Relaxed structures from a DFT study of a free-standing (-101) film of 8 cation layers cut from monoclinic (P21/c) Hf0.5Zr0.5O2; Hf and Zr in alternate planes, with 3 H2O taken up on each face per 35 Å² cell

They can include metastable forms, forms that only their symmetry keeps from distorting, and reference structures, such as a clean host or a free molecule. Many lattices were held, and may come from another functional. Learned potentials proposed many of the starting structures, and made any amorphous part.

A film (12 H, 8 Hf, 38 O and 8 Zr atoms), relaxed in r2SCAN+rVV10:
66
Lattice="5.2088 0 0 0 6.7262 0 0 0 33.5" pbc="T T F"
H 4.533 1.347 7.012
O 1.668 0.687 7.826
H 2.58 1.116 7.842
O 4.148 1.531 7.874
H 0.731 3.199 7.926
H 1.873 6.515 8.15
H 3.735 3.083 8.165
O 3.518 4.014 8.478
H 2.562 3.936 8.718
O 0.934 3.147 8.865
Hf 0.189 1.052 9.569
O 1.203 5.849 9.732
O 3.984 6.325 10.058
Zr 4.975 4.463 10.177
O 4.312 2.42 10.649
O 1.697 1.356 10.899
Zr 2.384 6.117 11.472
O 1.315 4.098 11.656
O 3.829 4.557 11.96
Hf 2.817 2.603 12.073
O 3.424 0.689 12.717
O 0.814 6.277 12.852
Hf 0.225 4.351 13.53
O 1.27 2.384 13.645
O 3.961 2.851 13.907
Zr 4.995 0.862 14.04
O 4.36 5.63 14.71
O 1.759 4.565 14.846
Zr 2.395 2.599 15.493
O 1.353 0.616 15.634
O 3.87 1.088 15.896
Hf 2.822 5.852 16.038
O 3.422 3.908 16.699
O 0.817 2.797 16.799
Hf 0.217 0.854 17.461
O 1.266 5.618 17.603
O 3.957 6.09 17.865
Zr 4.999 4.106 18.006
O 4.363 2.141 18.654
O 1.754 1.076 18.791
Zr 2.39 5.844 19.459
O 1.357 3.855 19.592
O 3.873 4.322 19.854
Hf 2.828 2.356 19.97
O 3.419 0.429 20.646
O 0.819 6.017 20.782
Hf 0.212 4.103 21.426
O 1.223 2.149 21.539
O 3.918 2.609 21.844
Zr 4.988 0.589 22.027
O 4.301 5.35 22.602
O 1.707 4.286 22.85
Zr 2.37 2.243 23.322
O 1.379 0.381 23.44
O 3.806 0.857 23.768
Hf 2.793 5.655 23.931
O 3.537 3.559 24.635
H 5.164 2.772 24.781
O 0.911 2.693 25.021
H 1.129 3.623 25.335
H 4.476 0.192 25.351
H 3.333 3.507 25.574
O 1.544 5.177 25.627
H 5.185 5.591 25.658
O 4.272 6.019 25.674
H 1.929 5.361 26.488

A film (12 H, 8 Hf, 38 O and 8 Zr atoms), relaxed in r2SCAN+rVV10:
66
Lattice="5.2088 0 0 0 6.7262 0 0 0 33.5" pbc="T T F"
H 1.085 1.254 7.02
O 1.348 0.707 7.766
H 3.519 4.731 7.798
H 2.964 1.166 7.93
O 3.872 1.588 7.943
H 3.7 2.566 8.038
O 3.425 4.133 8.549
H 1.756 3.35 8.683
O 0.828 3.125 8.886
H 1.93 5.606 8.941
Hf 0.229 1.091 9.471
O 1.292 5.803 9.645
Zr 4.893 4.396 10.11
O 4.083 6.352 10.097
O 4.246 2.462 10.607
O 1.677 1.313 10.897
Zr 2.425 6.131 11.537
O 1.312 4.121 11.656
O 3.827 4.567 11.971
Hf 2.793 2.621 12.052
O 3.431 0.705 12.724
O 0.837 6.292 12.864
Hf 0.225 4.357 13.512
O 1.268 2.395 13.641
O 3.957 2.858 13.892
Zr 5.007 0.879 14.047
O 4.36 5.645 14.696
O 1.76 4.576 14.841
Zr 2.403 2.617 15.485
O 1.36 0.63 15.63
O 3.878 1.103 15.893
Hf 2.828 5.863 16.029
O 3.431 3.922 16.69
O 0.824 2.81 16.795
Hf 0.224 0.868 17.459
O 1.273 5.632 17.598
O 3.963 6.103 17.858
Zr 5.008 4.121 18
O 4.371 2.156 18.649
O 1.762 1.091 18.785
Zr 2.397 5.859 19.453
O 1.363 3.87 19.586
O 3.88 4.337 19.848
Hf 2.835 2.371 19.964
O 3.424 0.445 20.641
O 0.824 6.032 20.776
Hf 0.217 4.119 21.419
O 1.228 2.165 21.533
O 3.923 2.625 21.838
Zr 4.993 0.605 22.021
O 4.306 5.366 22.596
O 1.711 4.302 22.844
Zr 2.374 2.259 23.316
O 1.384 0.397 23.434
O 3.811 0.874 23.762
Hf 2.797 5.67 23.924
O 3.541 3.576 24.629
H 5.168 2.786 24.775
O 0.915 2.708 25.014
H 4.477 0.208 25.344
H 1.132 3.64 25.327
H 3.337 3.524 25.568
O 1.545 5.192 25.618
H 5.186 5.607 25.651
O 4.274 6.036 25.668
H 1.929 5.375 26.48

A film (12 H, 8 Hf, 38 O and 8 Zr atoms), relaxed in r2SCAN+rVV10:
66
Lattice="5.2088 0 0 0 6.7262 0 0 0 33.5" pbc="T T F"
H 1.078 1.252 7.024
O 1.342 0.706 7.77
H 3.514 4.73 7.802
H 2.958 1.165 7.934
O 3.867 1.587 7.948
H 3.695 2.565 8.042
O 3.421 4.132 8.552
H 1.752 3.348 8.687
O 0.823 3.124 8.89
H 1.926 5.604 8.946
Hf 0.224 1.089 9.475
O 1.288 5.801 9.649
Zr 4.888 4.395 10.114
O 4.078 6.35 10.101
O 4.241 2.46 10.61
O 1.671 1.311 10.901
Zr 2.42 6.129 11.541
O 1.307 4.118 11.661
O 3.822 4.565 11.975
Hf 2.788 2.619 12.056
O 3.427 0.703 12.727
O 0.834 6.289 12.87
Hf 0.22 4.354 13.515
O 1.264 2.392 13.646
O 3.953 2.856 13.896
Zr 5.002 0.876 14.052
O 4.353 5.643 14.697
O 1.753 4.572 14.847
Zr 2.399 2.613 15.49
O 1.355 0.628 15.636
O 3.874 1.1 15.898
Hf 2.824 5.86 16.032
O 3.429 3.92 16.692
O 0.824 2.806 16.806
Hf 0.22 0.867 17.467
O 1.27 5.626 17.601
O 3.96 6.099 17.863
Zr 5.003 4.113 18.008
O 4.358 2.154 18.653
O 1.749 1.084 18.802
Zr 2.398 5.85 19.447
O 1.349 3.871 19.602
O 3.868 4.334 19.853
Hf 2.825 2.373 19.984
O 3.439 0.437 20.629
O 0.823 6.023 20.772
Hf 0.185 4.108 21.443
O 1.219 2.161 21.524
O 3.912 2.608 21.839
Zr 5.025 0.597 21.958
O 4.277 5.415 22.599
O 1.638 4.266 22.888
O 1.475 0.376 23.398
Zr 2.284 2.331 23.385
O 3.893 0.925 23.85
Hf 2.829 5.637 24.025
H 4.531 1.123 24.554
O 3.428 3.602 24.609
H 4.356 3.378 24.812
O 0.816 2.594 24.947
H 1.091 4.161 25.457
O 1.263 5.139 25.552
H 0.355 5.561 25.566
H 0.911 1.998 25.699
O 3.946 6.02 25.73
H 3.682 5.474 26.476
